First-principles data

Task: estimate the PET-OMat-S (machine-learned potential) result for the PdNiTe(010) surface in Pnma (slab thickness = 5.6 Å).
Answer: surface energy 0.76 J/m²

Q: What does HSE give for the Hf3PdNi2Al3(10-10) surface in P-62m (slab thickness = 12.0 Å) (remark: doubtful: it includes the strain energy of another functional's geometry)?
A: The surface energy is 2.35 J/m².

Q: What does r²SCAN give for the beryllium diphosphide(001) surface in P21/c (slab thickness = 3.4 Å)?
A: The surface energy is 0.84 J/m².

Q: What does HSE give for the Zr3Te(110) surface in P4/mmm (slab thickness = 7.8 Å) (remark: doubtful: it includes the strain energy of another functional's geometry)?
A: The surface energy is 1.42 J/m².